## La$_5$B$_4$N$_9$ (101) surface (Pbcm)
r2SCAN results
surface formation energy: 1.26 J m-2

## CaLaFeMoO$_6$ (Pc)
r²SCAN+U results
formation energy from the elements: -2.73 eV atom⁻¹

## Ag3NSeO3 (R3c)
HSE06 results
N$_v$*K* (electrons, HSE06): 1
HSE06 electron effective mass along the lightest direction: 0.44 m0
largest principal electron effective mass (HSE06): 0.51 m0
assured n-type complexity factor calculated with the HSE06 hybrid functional: 1
assured conduction-band density of states effective mass at the HSE06 level: 0.45 m0
minimum vertical separation between the two lowest conduction bands near the CBM (HSE06, up to 5 eV): 3.01 eV

## YCoAl$_2$ (Cmcm)
r2SCAN results
elongation ratio of the Wulff shape: 1
Wulff shape flatness: 1.23
area fraction of the dominant facet family in the Wulff shape: 22 %
⟨γ⟩_Wulff: 1.558 J m-2
formation energy at a particle size of 5 nm: -0.276 eV atom⁻¹
Wadell sphericity of the Wulff polyhedron: 0.95